{"formula": "Ta₂AlC", "sg": "P6₃/mmc, no. 194", "case": "zinc diffusion via vacancies, replacing aluminum, with an aluminum-site vacancy as its partner", "xc": "DFT-r2SCAN", "magnetic moment of Zn (in the lowest state) [μB]": 0, "relaxation volume (in the lowest state) [Å³]": -0.9, "shortest Zn-Ta distance (in the lowest state) [Å]": 2.84, "shortest Zn-Al distance (in the lowest state) [Å]": 3.06}